Computed values

Formula  Symmetry  Case  Functional  Remark  Result
Cu<sub>9</sub>Zn<sub>2</sub>Ge  P4/mmm  neutral Zn-on-Ge antisite, 48-atom simulation cell  HSE  -  density of states within about 0.4 eV of the Fermi energy 0.227 states/eV per atom
Mn6N  C2/m  neutral Mn-on-N antisite, 28-atom cell, Mn-rich  GGA-PBEsol  -  formation enthalpy 2.76 eV
Mg<sub>4</sub>Au<sub>3</sub>As  R-3m  Ag on the Au site (14-fold site), 1 out of 12  WC  -  density of states within about 0.4 eV of the Fermi energy 0.274 states/eV per atom
La<sub>2</sub>AgAu<sub>3</sub>Sn<sub>4</sub>  P-4m2  neutral Au vacancy (4-fold site), 30-atom simulation cell  HSE  -  density of states within about 0.4 eV of the Fermi energy 0.337 states/eV per atom
GaBNP  -  neutral Ga-on-B antisite in a sheet, 32-atom cell  GGA-PBEsol  doubtful: the result may have an error that comes from the set-up or the analysis  mean outward NN displacement Δr around the defect 0.386 Å
Ca<sub>2</sub>CuGe<sub>2</sub>  C2/m  -  BEEF-vdW  -  density of states within about 0.4 eV of the Fermi energy 0.349 states/eV per atom
Ta<sub>2</sub>Fe<sub>3</sub>Co  P6<sub>3</sub>/mmc  -  r²SCAN  -  density of states within about 0.4 eV of the Fermi energy 1.014 states/eV per atom; spin polarization near the Fermi level 4.40 %; largest single-site spin moment (m<sub>max</sub>) 2.484 Bohr magnetons
Au<sub>3</sub>In<sub>4</sub>Sb<sub>2</sub> (010)  Immm  4.7-Å-thick slab  r²SCAN  doubtful  density of states within about 0.2 eV of the Fermi energy 0.325 states/eV per atom
Sr<sub>2</sub>Ni<sub>3</sub>RuGe<sub>4</sub>  C222  -  GGA-PBEsol  doubtful: it relaxed to a cell whose proportions differ from the given one's by over 8%  bulk modulus B 84 GPa
ScZr<sub>2</sub>Co (100)  Pnma  15.4-Å-thick slab  LDA  -  density of states within about 0.2 eV of the Fermi energy 1.274 states/eV per atom
MgSi2O5  Cmcm  (001) surface, 14.4 Å film  GGA-PBEsol  -  E<sub>vac</sub> − E<sub>VBM</sub> 7.35 eV
Au<sub>5</sub>In  P2/m  neutral In-on-Au antisite (site 2 of 3), Au-rich limit, 36-atom supercell  MACE-MPA-0 (machine-learned potential)  -  formation enthalpy 0.22 eV
HfTiGe  I4/mmm  (001) surface, 14.7 Å film  LDA  -  density of states within about 0.2 eV of the Fermi energy 0.943 states/eV per atom
Y<sub>6</sub>Co<sub>3</sub>PdAu<sub>2</sub>C<sub>3</sub>  C2/m  -  r²SCAN  -  formation enthalpy -0.64 eV per atom
RuI3  P-31m  -  r²SCAN  -  density of states within about 0.4 eV of the Fermi energy 0.853 states/eV per atom; spin polarization near the Fermi level -50.58 %; largest single-site spin moment (m<sub>max</sub>) 0.628 Bohr magnetons
WPO5  C2/c  S substituting for O (site 1 of 3), 1 in 20  GGA-PBEsol  -  density of states within about 0.4 eV of the Fermi energy 0.347 states/eV per atom
Ca<sub>2</sub>MgIn<sub>6</sub>  -  (10-10) slab, approximately 11 Å thick, indexed in the ordered unit cell, with Tl on the outermost In sites  HSE  -  density of states within about 0.2 eV of the Fermi energy 0.339 states/eV per atom
NiCu<sub>3</sub> (11-20)  R-3m  3.7-Å-thick slab  GGA-PBEsol  -  nearest-neighbor distance averaged over all atoms 2.394 Å; extent of the slab's atomic coordinates along the surface normal 2.415 Å; minimum distance between any two atoms 2.236 Å
Pd<sub>7</sub>Sn<sub>8</sub>  P2/m  -  r²SCAN  -  density of states within about 0.4 eV of the Fermi energy 0.351 states/eV per atom
HfZr<sub>2</sub>Pt<sub>2</sub>Se<sub>10</sub>  C2/m  -  HSE06+D3  -  avg. distance from Hf to its 6 NNs 2.653 Å; avg. distance from Zr to its 6 NNs 2.674 Å
CoNi4Al5  C2/m  -  SCAN+rVV10  -  theoretical band gap 0.00 eV
FrY<sub>2</sub>F<sub>7</sub>  Cmmm  O on the F site (site 2 of 3), 1 out of 21  EV93  doubtful: differences from other cells or methods may come from unequal k-meshes, smearings or other settings  largest single-site spin moment (m<sub>max</sub>) 0.727 Bohr magnetons
L21 MnCo<sub>2</sub>Si  -  Mg on the Si site, 1 out of 8  MACE-MPA-0 (machine-learned potential)  -  substitution energy E<sub>sub</sub> 1.68 eV
Sr<sub>3</sub>Zn<sub>8</sub>Ga<sub>3</sub>  P-1  neutral Zn vacancy (6-fold site), 28-atom simulation cell  optB88-vdW  -  density of states within about 0.4 eV of the Fermi energy 0.448 states/eV per atom